Computed values

crystal  symmetry  method  result
Ag4Au5Al  P4/mmm  r²SCAN  states at the Fermi level per eV per atom of its element (Ag 4d) 0.040; states at the Fermi level per eV per atom of its element (Au 5d) 0.073; states at the Fermi level per eV per atom of its element (Al 3p) 0.24
CaIrZn  Imma  r²SCAN  states at the Fermi level per eV per atom of its element (Ca 3d) 0.29; states at the Fermi level per eV per atom of its element (Ir 5d) 1.02; states at the Fermi level per eV per atom of its element (Zn 3d) 0.019
Hf2Mn  Fd-3m  r²SCAN  states at the Fermi level per eV per atom of its element (Hf 5d) 0.56; states at the Fermi level per eV per atom of its element (Mn 3d) 0.62
YAu7Ga5  Imm2  r²SCAN  states at the Fermi level per eV per atom of its element (Y 4d) 0.41; states at the Fermi level per eV per atom of its element (Au 5d) 0.062; states at the Fermi level per eV per atom of its element (Ga 4s) 0.060; states at the Fermi level per eV per atom of its element (Ga 4p) 0.19